amorphous indium gallium zinc oxide with an atomic ratio of In:Ga:Zn = 1:1:4, O atom (bonded to 1 In and 3 Zn at 2.02 to 2.11 Å), defect-free, quenched sample 1
functional: HSE06 on r2SCAN geometries
remark: such values missed their lab check; a learned potential made the glass
quadrupole coupling C_Q of ¹⁷O: -3.59 MHz

P42/nmc-phase Hf0.5Zr0.5O2 whose cation sites are 3.12% Ca and whose O sites are 1.56% vacant, the vacancies compensating the dopant, clamped to the polar phase's (001) plane at -2% biaxial strain, in its own lowest orientation, one quasi-random Zr16Hf15CaO63 cell
functional: r2SCAN
remark: the same calculation in r2SCAN+rVV10 missed its lab check
energy relative to the polar Pca21 film: 33.6 meV per formula unit